Computed values

At the r²SCAN + T-matrix and Boltzmann transport level, Fe(Si) in 4H-silicon carbide (4H, hexagonal silicon site, neutral charge state, defect density 1e20 cm⁻³) (remark: this method missed its lab check) shows an average defect scattering rate of 2 THz phonons from mass contrast alone of 0.076 ns⁻¹, an average defect scattering rate of 3 THz phonons from mass contrast alone of 0.44 ns⁻¹, an average defect scattering rate of 4 THz phonons from mass contrast alone of 1.8 ns⁻¹, an average defect scattering rate of 6 THz phonons from mass contrast alone of 22 ns⁻¹, an average defect scattering rate of 8 THz phonons from mass contrast alone of 100 ns⁻¹ and an average defect scattering rate of 12 THz phonons from mass contrast alone of 46 ns⁻¹.
At the r²SCAN + T-matrix and Boltzmann transport level, Zn(Al) in AlN (aluminum nitride) (q = -1, defect density 1×10²⁰ cm⁻³, without phonon-carrier scattering) (remark: this method missed its lab check on dopants that give free carriers) shows an average defect scattering rate of 2 THz phonons from mass contrast alone of 0.26 ns⁻¹, an average defect scattering rate of 3 THz phonons from mass contrast alone of 1.7 ns⁻¹, an average defect scattering rate of 4 THz phonons from mass contrast alone of 7.8 ns⁻¹, an average defect scattering rate of 6 THz phonons from mass contrast alone of 120 ns⁻¹, an average defect scattering rate of 8 THz phonons from mass contrast alone of 58 ns⁻¹ and an average defect scattering rate of 12 THz phonons from mass contrast alone of 50 ns⁻¹.
At the r²SCAN + T-matrix and Boltzmann transport level, Zr(Ga) in α-gallium(III) oxide (q = +1, defect density 1×10²⁰ cm⁻³, without phonon-carrier scattering) (remark: this method missed its lab check on dopants that give free carriers) shows an average defect scattering rate of 1.5 THz phonons from mass contrast alone of 0.025 ns⁻¹, an average defect scattering rate of 2 THz phonons from mass contrast alone of 0.094 ns⁻¹, an average defect scattering rate of 3 THz phonons from mass contrast alone of 0.86 ns⁻¹, an average defect scattering rate of 4 THz phonons from mass contrast alone of 6.2 ns⁻¹, an average defect scattering rate of 6 THz phonons from mass contrast alone of 6.8 ns⁻¹ and an average defect scattering rate of 8 THz phonons from mass contrast alone of 8.0 ns⁻¹.
At the PBEsol (partly with r²SCAN force constants) + T-matrix and Boltzmann transport level, Ta(Al) in alpha-aluminum oxide (No. 167) (q = +2, defect density 1×10²⁰ cm⁻³, without phonon-carrier scattering) (remark: the same calculation in r2SCAN missed its lab check on dopants that give free carriers) shows an average defect scattering rate of 2 THz phonons from mass contrast alone of 4.8 ns⁻¹, an average defect scattering rate of 3 THz phonons from mass contrast alone of 83 ns⁻¹, an average defect scattering rate of 4 THz phonons from mass contrast alone of 510 ns⁻¹, an average defect scattering rate of 6 THz phonons from mass contrast alone of 77 ns⁻¹, an average defect scattering rate of 8 THz phonons from mass contrast alone of 67 ns⁻¹ and an average defect scattering rate of 12 THz phonons from mass contrast alone of 39 ns⁻¹.
According to r²SCAN + T-matrix and Boltzmann transport, Sc(C) in diamond (carbon) (q = -1, defect density 1×10²⁰ cm⁻³, without phonon-carrier scattering) (remark: this method missed its lab check on dopants that give free carriers) has an average defect scattering rate of 4 THz phonons from mass contrast alone of 0.38 ns⁻¹, an average defect scattering rate of 6 THz phonons from mass contrast alone of 2.6 ns⁻¹, an average defect scattering rate of 8 THz phonons from mass contrast alone of 13 ns⁻¹, an average defect scattering rate of 12 THz phonons from mass contrast alone of 260 ns⁻¹, an average defect scattering rate of 16 THz phonons from mass contrast alone of 110 ns⁻¹ and an average defect scattering rate of 24 THz phonons from mass contrast alone of 72 ns⁻¹.
At the PBEsol (partly with r²SCAN force constants) + T-matrix and Boltzmann transport level, Hf(Zn) in ZnInGaO4 (indium gallium zinc oxide) (No. 160) (modeled as ordered, q = +2 defects at 1E20/cm³, no phonon scattering by electrons or holes) (remark: the same calculation in r2SCAN missed its lab check on dopants that give free carriers; the real, disordered material conducts heat much less well) shows an average defect scattering rate of 0.5 THz phonons from mass contrast alone of 0.018 ns⁻¹, an average defect scattering rate of 1 THz phonons from mass contrast alone of 0.38 ns⁻¹, an average defect scattering rate of 1.5 THz phonons from mass contrast alone of 3.3 ns⁻¹, an average defect scattering rate of 2 THz phonons from mass contrast alone of 49 ns⁻¹, an average defect scattering rate of 3 THz phonons from mass contrast alone of 54 ns⁻¹ and an average defect scattering rate of 4 THz phonons from mass contrast alone of 35 ns⁻¹.